Simulation summary

Formula; Space group; Method; Result; experiment
Mg2Ga2AlVS6Se2; Cm, no. 8; rSCAN; "E_onset (α = 10 μm⁻¹) 2.976 eV; reflectance (589 nm) 17.77 %; optical constant n at 589 nm 2.454; extinction coefficient κ (λ = 589 nm) 0.083; optical constant n at 193 nm 2.440; extinction coefficient κ (λ = 193 nm) 1.421"; -
Bi3ScO6; R-3, no. 148; DFT (PBEsol); "E_onset (α = 10 μm⁻¹) 2.893 eV; reflectance (589 nm) 23.47 %; optical constant n at 589 nm 2.880; extinction coefficient κ (λ = 589 nm) 0.000; optical constant n at 193 nm 2.042; extinction coefficient κ (λ = 193 nm) 1.879"; -
Cs2Rb4Au6Sb3As; Pm, no. 6; DFT (PBEsol); "E_onset (α = 10 μm⁻¹) 1.689 eV; reflectance (589 nm) 43.38 %; optical constant n at 589 nm 3.954; extinction coefficient κ (λ = 589 nm) 1.841; optical constant n at 193 nm 1.218; extinction coefficient κ (λ = 193 nm) 1.326"; -
Hg2Zn8S2Te5Se3; C2, no. 5; HSE06 hybrid DFT; "E_onset (α = 10 μm⁻¹) 2.477 eV; reflectance (589 nm) 25.75 %; optical constant n at 589 nm 3.027; extinction coefficient κ (λ = 589 nm) 0.298; optical constant n at 193 nm 2.133; extinction coefficient κ (λ = 193 nm) 2.227"; -
Ga2SeSTe; Cc, no. 9; MS-PBEl; "E_onset (α = 10 μm⁻¹) 2.828 eV; reflectance (589 nm) 24.25 %; optical constant n at 589 nm 2.941; extinction coefficient κ (λ = 589 nm) 0.000; optical constant n at 193 nm 1.889; extinction coefficient κ (λ = 193 nm) 1.969"; -
K3NaH4S4; P1; TASK; "E_onset (α = 10 μm⁻¹) 7.823 eV; reflectance (589 nm) 3.565 %; optical constant n at 589 nm 1.466; extinction coefficient κ (λ = 589 nm) 0.000; optical constant n at 193 nm 1.675; extinction coefficient κ (λ = 193 nm) 0.023"; -
BaSrMgH6; P3m1; DFT-LDA; "E_onset (α = 10 μm⁻¹) 3.289 eV; reflectance (589 nm) 18.29 %; optical constant n at 589 nm 2.494; extinction coefficient κ (λ = 589 nm) 0.000; optical constant n at 193 nm 1.696; extinction coefficient κ (λ = 193 nm) 1.576"; -
CsKTeCl4I2; I-4m2, no. 119; RS-DDH; "E_onset (α = 10 μm⁻¹) 3.739 eV; reflectance (589 nm) 12.55 %; optical constant n at 589 nm 2.097; extinction coefficient κ (λ = 589 nm) 0.000; optical constant n at 193 nm 1.615; extinction coefficient κ (λ = 193 nm) 1.052"; -
Mg3SnSTe3; Cm, no. 8; r2SCAN meta-GGA; "E_onset (α = 10 μm⁻¹) 1.814 eV; reflectance (589 nm) 39.56 %; optical constant n at 589 nm 3.814; extinction coefficient κ (λ = 589 nm) 1.438; optical constant n at 193 nm 1.733; extinction coefficient κ (λ = 193 nm) 2.237"; -
pyrochlore scandium disilicate; -; DFT (PBEsol); "E_onset (α = 10 μm⁻¹) 4.731 eV; reflectance (589 nm) 13.89 %; optical constant n at 589 nm 2.188; extinction coefficient κ (λ = 589 nm) 0.000; optical constant n at 193 nm 2.438"; Sc2Si2O7 (thortveitite, C2/m): refractive index 1.756 (single crystal, at 589 nm, least principal value)
CdSnO3; R-3c; DFT (PBEsol); "E_onset (α = 10 μm⁻¹) 2.871 eV; reflectance (589 nm) 17.55 %; optical constant n at 589 nm 2.410; extinction coefficient κ (λ = 589 nm) 0.253; optical constant n at 193 nm 2.099; extinction coefficient κ (λ = 193 nm) 0.932"; -
Ag2CuVTe4; P-42m; DSH; "E_onset (α = 10 μm⁻¹) 2.487 eV; reflectance (589 nm) 28.82 %; optical constant n at 589 nm 3.318; extinction coefficient κ (λ = 589 nm) 0.002; optical constant n at 193 nm 1.922; extinction coefficient κ (λ = 193 nm) 1.351"; -
Ba4SiGe3N8; P-4, no. 81; DFT (PBEsol); "E_onset (α = 10 μm⁻¹) 3.244 eV; reflectance (589 nm) 22.01 %; optical constant n at 589 nm 2.767; extinction coefficient κ (λ = 589 nm) 0.000; optical constant n at 193 nm 2.282; extinction coefficient κ (λ = 193 nm) 1.649"; -
LaScVAsO8; I-4m2, no. 119; r2SCAN meta-GGA; "E_onset (α = 10 μm⁻¹) 4.011 eV; reflectance (589 nm) 13.12 %; optical constant n at 589 nm 2.136; extinction coefficient κ (λ = 589 nm) 0.000; optical constant n at 193 nm 2.438; extinction coefficient κ (λ = 193 nm) 0.851"; -
Cd2Ge2AsP3; C2, no. 5; r2SCAN meta-GGA; "E_onset (α = 10 μm⁻¹) 1.935 eV; reflectance (589 nm) 42.70 %; optical constant n at 589 nm 4.472; extinction coefficient κ (λ = 589 nm) 1.131; optical constant n at 193 nm 1.495; extinction coefficient κ (λ = 193 nm) 2.424"; -
TlKS; Pnma, no. 62; WC; "E_onset (α = 10 μm⁻¹) 2.311 eV; reflectance (589 nm) 27.59 %; optical constant n at 589 nm 3.192; extinction coefficient κ (λ = 589 nm) 0.243; optical constant n at 193 nm 1.051; extinction coefficient κ (λ = 193 nm) 1.165"; -
SnBiSe3; R-3, no. 148; EV93; "E_onset (α = 10 μm⁻¹) 1.576 eV; reflectance (589 nm) 38.62 %; optical constant n at 589 nm 4.149; extinction coefficient κ (λ = 589 nm) 0.725; optical constant n at 193 nm 1.413; extinction coefficient κ (λ = 193 nm) 1.860"; -
BaGa2B2O7; R32, no. 155; r2SCAN meta-GGA; "E_onset (α = 10 μm⁻¹) 6.290 eV; reflectance (589 nm) 5.646 %; optical constant n at 589 nm 1.623; extinction coefficient κ (λ = 589 nm) 0.000; optical constant n at 193 nm 1.913; extinction coefficient κ (λ = 193 nm) 0.179"; -
Li2HfTiRh2Pb2; P-4m2, no. 115; HSE06 hybrid DFT; "E_onset (α = 10 μm⁻¹) 1.989 eV; reflectance (589 nm) 51.76 %; optical constant n at 589 nm 5.931; extinction coefficient κ (λ = 589 nm) 1.066; optical constant n at 193 nm 1.581; extinction coefficient κ (λ = 193 nm) 2.595"; -
RhBiS; P2_13, no. 198; mBJ; "E_onset (α = 10 μm⁻¹) 1.199 eV; reflectance (589 nm) 51.57 %; optical constant n at 589 nm 3.889; extinction coefficient κ (λ = 589 nm) 2.867; optical constant n at 193 nm 1.456; extinction coefficient κ (λ = 193 nm) 1.582"; -
MgGa2GeN4; Pmm2; DFT (PBEsol); "E_onset (α = 10 μm⁻¹) 3.425 eV; reflectance (589 nm) 19.78 %; optical constant n at 589 nm 2.592; extinction coefficient κ (λ = 589 nm) 0.152; optical constant n at 193 nm 2.581; extinction coefficient κ (λ = 193 nm) 1.488"; -
Al2AsN; Cm; DFT (PBEsol); "E_onset (α = 10 μm⁻¹) 2.524 eV; reflectance (589 nm) 32.54 %; optical constant n at 589 nm 3.648; extinction coefficient κ (λ = 589 nm) 0.169; optical constant n at 193 nm 1.886; extinction coefficient κ (λ = 193 nm) 2.206"; -
Zn2SnSe4; P-42m, no. 111; DFT (PBEsol); "E_onset (α = 10 μm⁻¹) 1.812 eV; reflectance (589 nm) 29.88 %; optical constant n at 589 nm 3.248; extinction coefficient κ (λ = 589 nm) 0.693; optical constant n at 193 nm 1.915; extinction coefficient κ (λ = 193 nm) 2.341"; -
Au2GeO3; Cc, no. 9; HSE06 hybrid DFT; "E_onset (α = 10 μm⁻¹) 3.682 eV; reflectance (589 nm) 16.85 %; optical constant n at 589 nm 2.392; extinction coefficient κ (λ = 589 nm) 0.047; optical constant n at 193 nm 1.943; extinction coefficient κ (λ = 193 nm) 1.141"; -